Calculated properties

Crystal  Space group  System  Theory  Remark  Result  measured
Zr2Co2SnTe  R3m  -  r2SCAN+rVV10  -  net magnetization 0.00 μB/atom  -
Cs6H6Si43  R32  -  r²SCAN  -  net magnetization 0.00 μB/atom  -
CoNi2Pd  P4/mmm  -  r²SCAN  -  E_f 0.04 eV per atom  -
Cu3O11Ta3Ti  C2  -  r2SCAN+U  -  E_f -2.51 eV per atom  -
Zr2Ni2InBi  I-42d  -  r2SCAN+rVV10  -  B0 125 GPa  -
zircon-type neodymium phosphate(310) slab  -  -  r2SCAN+rVV10  -  surface energy σ 1.05 J/m²  -
Al4Ba  I4/mmm  -  r²SCAN  -  atomic volume 23.6 Å^3/atom  -
Al2Sb2Sn  Pnma  -  HSE06+D3  -  net magnetization 0.00 μB/atom  -
lead molybdate  P21/c  -  r²SCAN  -  E_f -1.93 eV per atom  PbMoO4 (wulfenite, I41/a): formation enthalpy -1051.9 kJ/mol (298.15 K)
CrNiO3  P-1  -  r2SCAN+U  the magnetic order is undecided  largest atom-resolved magnetic moment 1.69 μB; magnetisation μ0M 0.00 T  -
Al6Mg5O14  C2/m  compare: mixture  LDA against the same mixture relaxed again  -  ΔE_LDA vs. competing-phase mixture 50 meV atom⁻¹  -
scandium monoxide(101) slab  Pmmn  -  r²SCAN  -  workfunction 3.22 eV  -
BiNaSe2  R-3m  -  r2SCAN, of the electrons alone, at long wavelengths  -  birefringence 0.856; RI 3.032  -
Co2W  I4/mmm  -  r²SCAN  -  net magnetization 0.00 μB/atom  -
GeS2Te  Pbcm  -  r2SCAN+rVV10  -  net magnetization 0.00 μB/atom  -
O12Si3W2  R-3c  -  r2SCAN0  -  calculated Eg 5.66 eV  -
S3SiY  R-3  -  r²SCAN  -  E_f -1.49 eV per atom  -
Cr2O6VZr  P-31c  -  r²SCAN  -  atomic volume 10.5 Å^3/atom  -
CaCoO3  Imma  -  r²SCAN  -  E_f -1.95 eV per atom  -
domeykite (tricopper arsenide)  -  -  r2SCAN, quasi-harmonic to first order  -  direction-averaged linear expansion coefficient αL(300 K) computed with the r2SCAN functional 18.1 ×10⁻⁶ K⁻¹; average Grüneisen parameter at 300 K (r2SCAN) 2.08; thermal pressure coefficient αK_T at 300 K calculated with r²SCAN 6.01 MPa/K  -
La2LuO12V3  C2/c  temperature: 300  HSE  -  largest principal value of the lattice thermal conductivity tensor at 300 K (HSE06, phonon BTE) 2.95 W/m-K; Tr(κL)/3 of the isotope-pure crystal at 300 K from the phonon Boltzmann equation with HSE06 2.43 W/m-K; relative contribution of four-phonon processes to the scattering of heat-carrying modes at 300 K, from the Boltzmann transport equation with HSE06 6.0 %; Λ at κ_cum/κL = 0.5 (HSE06 phonon BTE, 300 K) 12.8 nm; lattice thermal conductivity along the a axis at 300 K from the Boltzmann transport equation with HSE06 2.83 W/m-K; HSE06 phonon thermal conductivity in the b direction at 300 K from Boltzmann transport theory 1.99 W/m-K  -
GdO6Ti2Tl  Pmn21  -  r²SCAN  the magnetic order is undecided  net magnetization 0.70 μB/atom  -
Ag2SiTe4Zn  I-42m  -  r²SCAN  -  modulus of rigidity (G) 16 GPa; E 44 GPa  -
In2O9Sc4  P-3c1  -  HSE  -  calculated minimum direct band gap 5.56 eV  -
CeCmO4  I41/amd  -  r²SCAN  -  E_f -3.36 eV per atom  -
AlBi2Cs3  C2/m  temperature: 300  Boltzmann equation in PET-MAD, on a structure that the potential relaxed and DFT didn't  -  average phonon broadening relative to mode frequency at 300 K from the BTE with a machine-learning force field 8.07 %  -
PdZn3(110) slab  I4/mmm  -  r²SCAN  -  surface energy σ 1.33 J/m²  -
HfZrC2  R-3m  -  r2SCAN, from the Fermi surface  -  directionally averaged Drude plasma energy 3.48 eV  -
F32V15  P-1  temperature: 300  Boltzmann equation in PET-OMat, on a structure that the potential relaxed and DFT didn't  -  average phonon broadening relative to mode frequency at 300 K from the BTE with a machine-learning force field 1.36 %; relative coherence contribution to the lattice thermal conductivity at 300 K (BTE, machine-learned potential) 13.33 %; 4ph share of the total scattering rate of heat-carrying phonons at 300 K (phonon BTE with an ML potential) 5.4 %; cutoff MFP giving half of the total lattice thermal conductivity at 300 K by the BTE with a machine-learned force field 29.4 nm  -
chalcopyrite zinc germanium arsenide  -  -  r²SCAN  -  density 5.30 g/cc; ΔE vs. competing phases -61 meV atom⁻¹; atomisation energy per atom 3.00 eV per atom  density 5.32 g/cm³ (chalcopyrite)
AlB2O6W  R-3  -  r2SCAN+U  -  density 6.05 g/cc; ΔE vs. competing phases 15 meV atom⁻¹  -
As10In13K3  R3m  -  HSE  -  calculated Eg 0.39 eV  -